Simulation summary

[HSE06] TlK2CsCl4 (space group P2/m, #10): transverse speed of sound in a polycrystal = 1.559 km/s, elastic Debye temperature = 157.7 K
[PET-MAD-S 1.6 (machine-learned potential)] NbV5Ir2 (space group P-4m2): transverse speed of sound in a polycrystal = 3.228 km/s, elastic Debye temperature = 442.0 K
[PBEsol] Fe2Na2OS2 (space group I4/mmm, #139): transverse speed of sound in a polycrystal = 2.907 km/s, elastic Debye temperature = 387.1 K
[MACE-MPA-0 (machine-learned potential)] Ti6Mn3Tl2In (space group Cmmm): transverse speed of sound in a polycrystal = 1.862 km/s, elastic Debye temperature = 245.2 K
[MACE-MPA-0 (machine-learned potential)] ZnCd3Hg2Se4Te2 (space group Cm): transverse speed of sound in a polycrystal = 1.535 km/s, elastic Debye temperature = 162.8 K
[PBEsol] NaK2H3F6 (space group C2/m, #12): transverse speed of sound in a polycrystal = 1.845 km/s, elastic Debye temperature = 250.8 K
[PBEsol] PtPdBa2H8 (space group C2/m, #12): transverse speed of sound in a polycrystal = 1.526 km/s, elastic Debye temperature = 213.5 K
[PBEsol] Sr2BaBPO3 (space group P6_3mc, #186): transverse speed of sound in a polycrystal = 2.844 km/s, elastic Debye temperature = 348.7 K
[PBEsol] Nb4As3P (space group C2, #5): transverse speed of sound in a polycrystal = 3.636 km/s, elastic Debye temperature = 470.6 K
[PBEsol] Mg3Cs2SiAs4 (space group C222, #21): transverse speed of sound in a polycrystal = 2.103 km/s, elastic Debye temperature = 229.2 K
[PBEsol] Fe6SnGe (space group P4/mmm): transverse speed of sound in a polycrystal = 2.722 km/s, elastic Debye temperature = 394.7 K
[PBEsol] VLiSe3 (space group Cm, #8): transverse speed of sound in a polycrystal = 1.146 km/s, elastic Debye temperature = 133.6 K
[PET-OMat-S (machine-learned potential)] Zn3HgSeTeS2 (space group Pmm2, #25): transverse speed of sound in a polycrystal = 1.970 km/s, elastic Debye temperature = 225.3 K
[PBEsol] Pd2Si (space group R-3m, #166): transverse speed of sound in a polycrystal = 2.606 km/s, elastic Debye temperature = 357.1 K [measured: Pd2Si (P-62m): Debye temperature = 337 K (calorimetric, low-temperature specific heat)]
[PET-MAD-S 1.6 (machine-learned potential)] Sn3Pt4SiS4 (space group P1, #1): transverse speed of sound in a polycrystal = 2.701 km/s, elastic Debye temperature = 336.0 K
[SG4] Ir2PtNi (space group Pmmm): transverse speed of sound in a polycrystal = 2.710 km/s, elastic Debye temperature = 379.3 K
[PBEsol+U] CuBSSe (space group Cc, #9): transverse speed of sound in a polycrystal = 3.328 km/s, elastic Debye temperature = 444.2 K
[PBEsol] Al2Na6AsP3 (space group Cm, #8): transverse speed of sound in a polycrystal = 2.632 km/s, elastic Debye temperature = 307.9 K
[PET-OMat-S (machine-learned potential)] Fe6La3Si2Ge (space group C2/m, #12): transverse speed of sound in a polycrystal = 2.410 km/s, elastic Debye temperature = 302.6 K
[PBEsol] Al3PAsSb (space group P3m1, #156): transverse speed of sound in a polycrystal = 3.201 km/s, elastic Debye temperature = 367.5 K
[PBEsol] TlPS2Se2 (space group C2): transverse speed of sound in a polycrystal = 1.439 km/s, elastic Debye temperature = 160.8 K
[PBEsol] BAl3P3As (space group P3m1, #156): transverse speed of sound in a polycrystal = 4.019 km/s, elastic Debye temperature = 501.6 K
[MACE-MPA-0 (machine-learned potential)] SnHgCu2Te2Se2 (space group Fmm2, #42): transverse speed of sound in a polycrystal = 1.548 km/s, elastic Debye temperature = 169.6 K
[GAM] NbTa2AsP2 (space group Cc, #9): transverse speed of sound in a polycrystal = 3.367 km/s, elastic Debye temperature = 446.9 K